First-principles data

Calculations on InGaZnO4 (R3m) with Hf on 25% of the Ga sites (3.1×10²¹ cm⁻³) (crystal with Ga and Zn in separate layers, periodic array of neutral dopants, at the undoped r2SCAN lattice, no spin-orbit coupling) with HSE06 on r2SCAN geometries (remark: this method missed its lab check) yield an optical effective mass along the c axis (undoped host, rigid bands, same electron concentration) of 1.05 m₀ and a m_opt,⊥c (undoped host, RBA, matched electron concentration) of 0.532 m₀.
With TASK on r2SCAN geometries, we obtain for As-doped 4H-SiC (P6₃mc, 1.56% of C sites substituted, 7.6×10²⁰ cm⁻³) (charge-neutral periodic doping, hexagonal site bonded to 4 silicon atoms, cell fixed to the undoped r2SCAN lattice, dopant site symmetry 3m, no spin-orbit interaction) (remark: the same calculation in HSE06 missed its lab check; another form is close in energy, and other methods may prefer it) an optical effective mass along the c axis (undoped host, rigid bands, same electron concentration) of 0.497 m₀ and a m_opt,⊥c (undoped host, RBA, matched electron concentration) of 0.373 m₀.